{"formula": "clean (110) surface of tantalum", "case": "surface Ta atom (bonded to 10 Ta, and to Cl and Ti of the adsorbate; 0.1 Å above the adsorbate-free surface's top heavy atom; one of 2 alike) beside the adsorbed product of the step TiCl3* → TiCl2* + Cl* (earlier: TiCl4 dissociates at its bond to Cl), areal coverage of 0.81 per square nanometer", "xc": "r2SCAN on r2SCAN+rVV10 geometries", "remark": "may be in another magnetic state; the product may have lower forms", "Bader charge of Ta (ground state) [e]": 0.16, "Bader charge of Ta (with the core hole, counting its charge) [e]": -0.60}